Computed values

When cesium hexabromotantalate(V) [C2/m] is calculated with DFT (PBEsol) (remark: without LO-TO splitting), the highest phonon wavenumber at q = 0 (without LO–TO splitting) is 225 1/cm.